Relaxed structures from a DFT study of the gas-phase oxidative addition Ru(cod)(CO)2 + CH3CH2I → Ru(C2H5)(cod)I(CO)2; cod: 1,5-cyclooctadiene

They can include metastable forms and fragments. Learned potentials proposed many of the starting structures.

A free molecule (12 C, 17 H, 1 I, 2 O and 1 Ru atoms, singlet), relaxed in ωB97X-D3(BJ):
33
pbc="F F F"
Ru -0.267 0.731 -0.305
C 0.728 2.405 0.579
H 1.807 2.179 0.651
H 0.348 2.453 1.61
C 0.537 3.762 -0.089
H -0.526 4.054 -0.091
H 1.091 4.555 0.444
H 0.889 3.767 -1.134
C 1.284 -0.754 0.686
H 2.19 -0.141 0.727
C 0.298 -0.485 1.606
H 0.468 0.33 2.315
C -0.812 -1.449 1.958
H -0.38 -2.261 2.571
H -1.522 -0.914 2.6
C -1.569 -2.047 0.755
H -2.611 -2.223 1.06
H -1.159 -3.037 0.499
C -1.593 -1.205 -0.512
H -2.56 -0.781 -0.788
C -0.628 -1.267 -1.493
H -0.902 -0.917 -2.494
C 0.634 -2.104 -1.428
H 1.314 -1.762 -2.222
H 0.382 -3.149 -1.684
C 1.372 -2.069 -0.075
H 2.433 -2.301 -0.249
H 0.994 -2.867 0.581
C -1.279 1.801 -1.477
O -1.872 2.415 -2.233
C 1.199 0.822 -1.463
O 2.093 0.957 -2.165
I -2.38 1.5 1.259

The reactants' complex (12 C, 17 H, 1 I, 2 O and 1 Ru atoms, singlet), relaxed in ωB97X-D3(BJ):
33
pbc="F F F"
Ru 0.405 -0.197 -0.299
C 1.204 0.726 1.534
H 1.971 0.092 1.993
C -0.136 0.335 1.764
H -0.266 -0.582 2.349
C -1.301 1.32 1.849
H -0.951 2.261 2.303
H -2.048 0.921 2.552
C -1.982 1.595 0.496
H -2.433 2.606 0.485
H -2.828 0.898 0.37
C -1.055 1.422 -0.694
H -1.561 1.219 -1.645
C 0.232 1.983 -0.77
H 0.63 2.155 -1.774
C 0.808 2.9 0.303
H -0.016 3.413 0.819
H 1.395 3.694 -0.185
C 1.689 2.141 1.294
H 2.71 2.074 0.889
H 1.769 2.682 2.257
C 1.686 -1.513 0.139
O 2.456 -2.32 0.422
C 0.979 -0.302 -2.102
O 1.321 -0.305 -3.2
C -0.18 -3.807 -2.098
H 0.642 -3.079 -2.158
H -0.878 -3.606 -2.924
H 0.247 -4.813 -2.241
C -0.877 -3.739 -0.753
H -0.191 -3.916 0.084
H -1.72 -4.438 -0.677
I -1.72 -1.82 -0.38
